Simulation summary

- wurtzite GaN in P63mc, Al on Ga's site next to a vacancy of Ga, charge -2, spin 1/2, about C1 symmetry, nucleus: Ga with 4 N at 1.92 to 1.95 Å, 1.93 Å from the atom with the most spin: r²SCAN on HSE06 geometries (remark: the isotropic part lacks core polarization; in a test radical the isotropic part was over 25% off the all-electron value) ⁶⁹Ga isotropic hyperfine coupling -98.2 MHz, b(⁶⁹Ga) (axial hf term, A∥ = a + 2b) 3.04 MHz
- zincblende GaAs, defect pair of an As vacancy and a H interstitial (V(As)–Hᵢ), charge -1, spin 1/2, about C1 symmetry, nucleus: Ga with 4 As at 2.45 to 2.46 Å, 4.13 Å from the atom with the most spin: HSE06 hybrid DFT (remark: this charge is never the stable one; the isotropic part lacks core polarization) ⁶⁹Ga isotropic hyperfine coupling 137 MHz, b(⁶⁹Ga) (axial hf term, A∥ = a + 2b) 6.58 MHz
- InGaZnO₄ (indium gallium zinc oxide) in P2/m, defect pair of Ga on the Zn site and O-site N (Ga(Zn)–N(O)), Ga and Zn ordered in rows, charge +1, spin 1/2, on the O site with 2 Ga and 2 Zn at a mean 2.03 Å, about Cs symmetry, nucleus: Ga with 4 O at 1.87 to 2.17 Å and 1 N at 1.96 Å, 1.96 Å from the atom with the most spin, mean of 2 alike: DD-PBE0 on HSE06 geometries (remark: the isotropic part lacks core polarization) ⁶⁹Ga isotropic hyperfine coupling -106 MHz, b(⁶⁹Ga) (axial hf term, A∥ = a + 2b) -1.49 MHz
- monoclinic Ga₂O₃, defect pair of O-site N and O-site N (N(O)–N(O)), charge -1, spin 1/2, on the O site with 3 Ga at a mean 1.87 Å and the O site with 3 Ga at a mean 1.87 Å, about C2h symmetry, nucleus: Ga with 1 N at 1.90 Å and 5 O at 1.97 to 2.15 Å, 1.9 Å from the atom with the most spin, mean of 2 alike: PBEsol on HSE06 geometries (remark: this charge is never the stable one; the isotropic part lacks core polarization) ⁶⁹Ga isotropic hyperfine coupling -72.3 MHz, b(⁶⁹Ga) (axial hf term, A∥ = a + 2b) 2.12 MHz
- zincblende GaP, gallium–phosphorus divacancy (V(Ga)–V(P)), charge -1, spin 1/2, about Cs symmetry, nucleus: Ga with 4 P at 2.36 to 2.38 Å, 3.73 Å from the atom with the most spin, mean of 2 alike: DD-PBE0 on HSE06 geometries (remark: this charge is never the stable one; the isotropic part lacks core polarization) ⁶⁹Ga isotropic hyperfine coupling 41.2 MHz, b(⁶⁹Ga) (axial hf term, A∥ = a + 2b) 2.02 MHz
- diamond cubic Si, defect pair of substitutional Ga and a C interstitial (Ga(Si)–Cᵢ), charge 0, spin 1/2, about C2v symmetry, nucleus: Ga with 1 C at 1.92 Å and 2 Si at 2.32 Å, part of the defect, 1.92 Å from the atom with the most spin: r²SCAN on HSE06 geometries (remark: the isotropic part lacks core polarization; in a test radical the isotropic part was over 25% off the all-electron value) ⁶⁹Ga isotropic hyperfine coupling -79.8 MHz, b(⁶⁹Ga) (axial hf term, A∥ = a + 2b) 0.11 MHz
- HfZrO₄ (hafnium zirconium oxide) in Pc, Hf-site Ga (Ga(Hf)), polar orthorhombic phase, Hf and Zr in alternate (001) planes, charge +1, spin 1, about C1 symmetry, nucleus: Ga with 5 O at 1.90 to 2.04 Å, part of the defect, 2.01 Å from the atom with the most spin: HSE06 hybrid DFT (remark: a lower, rearranged state exists; the isotropic part lacks core polarization) ⁶⁹Ga isotropic hyperfine coupling -49.3 MHz, b(⁶⁹Ga) (axial hf term, A∥ = a + 2b) -0.65 MHz